## monoclinic RbThReN4 [No. 11]
DFT-r2SCAN results
mean Bader charge (Rb): 0.85 e
mean Bader charge (Th): 2.54 e
mean Bader charge (Re): 2.19 e
mean Bader charge (N): -1.39 e

## orthorhombic CsRbSe [No. 62]
r²SCAN+rVV10 results
field gradient Vzz (Cs): 4.83 ×10²¹ V/m²
field gradient's asymmetry (Cs): 0.43
quadrupole coupling size (Cs): 0.400 MHz
highest NQR line (Cs): 0.084 MHz
field gradient Vzz (Rb): -2.33 ×10²¹ V/m²
field gradient's asymmetry (Rb): 0.69

## monoclinic NaHfVSe4 [No. 8]
DFT-HSE06 results
calculated least direct gap: 1.04 eV

## rhombohedral Ba6IrPdAg2 [No. 146]
DFT-r2SCAN results
elastic constant (C15): -0.5 GPa

## tetragonal RaCo2P2 [No. 139]
DFT-r2SCAN results
volume: 18.6 Å³/atom

## SrCuNpSe4 [P21/m]
DFT-r2SCAN results
volume: 24.7 Å³/atom

## triclinic C16H14N2NiO5 [No. 2]
r²SCAN+rVV10 results
electron mass (at 2° from a): 1.8 m_e
electron mass (at 11° from the normal to the ab plane): 23 m_e

## monoclinic Eu2YbSbO6 [No. 14]
DFT-r2SCAN results
energy above hull: 6 meV/atom
cohesive energy: 5.47 eV/atom
density: 8.36 g/cm³
formation energy with spin-orbit coupling: -2.876 eV/atom

## BaSnBr6 [C2/m]
r²SCAN+rVV10 results
nearest neighbours (Sn–Br): 2.60 Å
nearest neighbours (Ba–Br): 3.45 Å

## tetragonal HfVPd14 [No. 123]
DFT-r2SCAN results
calculated band gap: 0.00 eV

## TiIrZn [P-3m1]
DFT-r2SCAN results
volume: 14.5 Å³/atom

## triclinic BaPbSn2Cl8 [No. 2]
r²SCAN+rVV10 results
field gradient Vzz (Ba): 7.46 ×10²¹ V/m²
field gradient's asymmetry (Ba): 0.88
quadrupole coupling size (Ba): 42.6 MHz
highest NQR line (Ba): 23.9 MHz
field gradient Vzz (Pb): -7.70 ×10²¹ V/m²
field gradient's asymmetry (Pb): 0.25